formula & case & functional & remark & base-10 logarithm of the per-site net rate in s⁻¹ at 150 °C, assuming no competing reactions & base-10 logarithm of the per-site net rate in s⁻¹ at 250 °C, assuming no competing reactions & base-10 logarithm of the per-site net rate in s⁻¹ at 350 °C, assuming no competing reactions \\
\hline
a-SiO2 with a surface OH coverage of 4.1 per nm² & reaction [C4H12NSi]* + Ru(dmbd)(CO)3 → [C4H12NSi]Ru(dmbd)(CO)2* + CO (Ru(dmbd)(CO)3 = tricarbonyl(2,3-dimethylbutadiene)ruthenium) at a full inhibitor layer of bis(dimethylamino)dimethylsilane (bound by SiMe2(NMe2)2 + H* → SiC4H12N* + C2H7N; 2.1 per nm²), 1.45 nm² supercell, gas pressure 10 Pa & transition-state theory on HSE06-D3(BJ)//r2SCAN+rVV10 & not checked against measurements; an unconfirmed saddle; one patch of a glass that a learned potential made; the slab has a lower form; with estimated vibrations & -19.4 & -16.4 & -14.3 \\